r²SCAN+SOC predicts that the V_Pd⁰ defect in cubic AuPdTi6 in Pm-3 (32 atoms/cell) has a density of states within about 0.4 eV of the Fermi level of 1.131 states/eV per atom.
WC gives the Ge_In defect in tetragonal InRh4NbMg2 in P4/mmm (site fraction 1/4) a density of states within about 0.4 eV of the Fermi level of 0.411 states/eV per atom.